Simulation summary

r²SCAN run on amorphous InGaZnO4 quenched at 270 K/ps, Ga atom (bonded to 4 O; 3.58 Å from the defect) at an O vacancy (charge 0; the missing O was bonded to 1 In, 1 Ga and 1 Zn; nearest metals Ga at 1.6 Å, In at 2.4 Å, Zn at 2.5 Å, Zn at 2.8 Å and In at 3.0 Å) (remark: such values missed their lab check; a learned potential made the glass; it may ionize in a larger cell) finished: ⁷¹Ga quadrupolar coupling constant C_Q = 22.4 MHz, quadrupolar asymmetry = 0.21